DFT results

Within OFR2, substitutional K on the Ba site in BaZrSiO5 (C2/c, No. 15) (1-in-4 replacement) is found to have a net spin magnetic moment per cell of 1 μB and a largest on-site spin moment of 0.140 μB.